Electrons in orthorhombic MgSiN2 (Pna21) was studied in PBEsol on HSE06 bands, where its m*_cond ∥ a at T = 300 K equals 0.38 m_0, its conductivity effective mass along b at 300 K equals 0.36 m_0 and its inertial (conductivity) effective mass parallel to c at 300 K equals 0.38 m_0.